Simulation summary

| crystal | space group | system | functional | mean NN distance [Å] | extent of the slab's atomic coordinates along the surface normal [Å] | min. internuclear distance [Å] |
|---|---|---|---|---|---|---|
| TiSi3C4 | Cm | (010) surface, 6.3 Å film | HSE06 | 1.825 | 4.997 | 1.765 |